We ran r2SCAN+rVV10 on Ge(100)-(2×1), with one H on each dimer atom, after replacing 6.3 H per nm² by F (1.28 nm² cell) (remark: this method missed its lab check on level shifts) and found that its highest occupied level of the slab's upper half (relative to vacuum) is -7.23 eV and its lowest unoccupied level of the slab's upper half (relative to vacuum) is -5.91 eV.

When N adsorbed on clean Si(100)-p(2×2) with tilted dimers, 1.7 atoms/nm² (1.18 nm² supercell) is calculated with HSE06//r2SCAN+rVV10 (remark: a rebuilt layer, which a real surface needn't reach; r2SCAN+rVV10 missed its lab check on level shifts), the highest occupied level of the slab's upper half (relative to vacuum) is -5.32 eV and the lowest unoccupied level of the slab's upper half (relative to vacuum) is -4.26 eV.